Relaxed structures from a DFT study of one impact of a neutral 5 eV O atom on a free monolayer of h-BN; incident along the normal, on a line that passes 0.71 Å from B at the top and 0.73 Å from N at the top

They can include metastable forms, forms that only their symmetry keeps from distorting, and reference structures, such as a clean host or a free molecule. Many lattices were held, and may come from another functional. Learned potentials proposed many of the starting structures, and made any amorphous part.

A slab after an impact (75 B, 75 N and 1 O atoms), relaxed in r2SCAN:
151
Lattice="18.7539 -10.8276 0 0 21.6552 0 0 0 14" pbc="T T F"
N 5.009 -1.45 1.718
B 3.764 -0.731 1.685
N 3.773 0.722 1.655
N 6.269 0.72 1.722
B 5.027 1.449 1.686
N 5.011 2.891 1.727
N 2.511 20.191 1.699
B 17.496 -7.207 1.833
N 17.495 -5.759 1.833
B 18.747 -5.045 1.842
N 7.509 -1.447 1.839
B 6.265 -0.725 1.751
B 7.517 1.445 1.815
B 2.562 1.467 1.781
N 2.507 2.89 1.791
N 7.509 2.889 1.837
B 1.232 3.614 1.821
B 3.759 3.618 1.758
B 6.261 3.615 1.799
N 1.248 5.06 1.797
N 3.753 5.059 1.791
B 2.497 5.781 1.815
B 5.003 5.78 1.846
B 18.751 7.931 1.848
B 16.24 12.271 1.848
N 1.253 18.037 1.832
N 3.758 18.032 1.81
B 2.508 18.743 1.768
B 5.008 18.757 1.801
N 0 20.206 1.835
B 1.26 20.867 1.809
N 16.242 -7.934 1.857
N 18.741 -7.914 1.859
B 14.997 -7.215 1.932
B 16.246 -5.046 1.933
N 6.257 -3.614 1.892
N 18.75 -3.601 1.912
B 7.508 -2.89 1.914
B 8.759 -0.723 1.918
N 1.31 0.688 1.931
N 8.761 0.722 1.902
N 6.255 5.057 1.85
N 2.499 7.225 1.876
N 5.002 7.222 1.918
N 17.503 7.214 1.902
B 1.247 7.944 1.936
B 3.75 7.943 1.936
B 16.25 7.941 1.916
N 16.247 9.381 1.855
B 14.995 10.108 1.898
B 17.49 10.12 1.859
N 14.986 11.55 1.859
N 17.474 11.548 1.876
B 1.25 16.594 1.931
B 3.755 16.59 1.929
N 14.996 -5.769 1.978
N 8.752 -3.61 2.022
N 16.249 -3.602 2.007
B 17.5 -2.883 1.998
N 10.004 -1.443 2.022
B 10.008 1.445 2.002
N 10.005 2.888 2.02
B 8.756 3.61 1.952
N 8.752 5.052 2.001
N 16.253 5.051 2.05
B 7.504 5.776 1.957
B 17.501 5.772 1.979
N 7.5 7.218 2.023
N 15.002 7.219 2.005
B 6.25 7.942 2.008
B 13.751 7.943 2.041
N 1.248 9.386 2.028
N 3.749 9.384 2.027
N 13.747 9.385 1.994
N 12.493 11.551 2.035
B 13.742 12.273 1.952
N 13.744 13.717 1.981
N -0.001 15.878 1.995
N 2.502 15.876 1.978
N 5.004 15.875 2.01
B 6.254 16.598 1.995
N 12.499 -5.774 2.11
B 8.752 -5.054 2.09
B 11.251 -5.053 2.142
B 13.75 -5.051 2.073
N 11.249 -3.607 2.139
N 13.75 -3.607 2.125
B 10.001 -2.887 2.064
B 12.501 -2.886 2.147
B 15.001 -2.885 2.101
N 17.501 -1.441 2.082
B 11.253 -0.72 2.093
B 16.252 -0.721 2.146
B 18.751 -0.721 2.091
N 11.255 0.724 2.086
B 12.504 1.445 2.149
N 17.503 2.888 2.138
B 11.254 3.609 2.108
B 16.252 3.609 2.124
N 11.251 5.053 2.13
N 13.753 5.054 2.143
B 10 5.774 2.09
B 12.501 5.776 2.135
B 15.003 5.776 2.069
N 9.999 7.217 2.129
N 12.501 7.219 2.115
B 8.75 7.94 2.107
B 11.25 7.941 2.132
N 6.25 9.384 2.087
N 11.248 9.384 2.136
B 2.498 10.105 2.067
B 4.999 10.105 2.093
B 7.499 10.104 2.148
B 12.496 10.108 2.056
N 2.499 11.549 2.136
B 1.248 12.27 2.139
B 3.749 12.269 2.144
B 11.246 12.272 2.117
N 1.249 13.714 2.107
N 3.75 13.714 2.121
N 11.248 13.716 2.134
B -0.002 14.435 2.081
B 2.499 14.433 2.071
B 5.001 14.433 2.102
B 7.5 14.436 2.147
B 12.498 14.437 2.074
N 7.501 15.88 2.084
B 18.708 -9.355 2.162
N 10 -5.774 2.153
N 12.5 -1.442 2.159
N 15.001 -1.442 2.16
B 13.751 -0.721 2.175
N 13.752 0.723 2.187
N 16.253 0.722 2.182
B 15.003 1.443 2.188
B 17.502 1.443 2.164
N 12.502 2.888 2.161
N 15.002 2.887 2.176
B 13.753 3.611 2.167
N 8.749 9.382 2.159
B 9.999 10.107 2.162
N -0.002 11.549 2.153
N 5 11.548 2.157
N 7.499 11.548 2.186
N 9.997 11.55 2.173
B 6.25 12.27 2.175
B 8.748 12.272 2.187
N 6.25 13.714 2.162
N 8.749 13.716 2.182
B 9.999 14.437 2.163
O 0.765 1.014 3.296
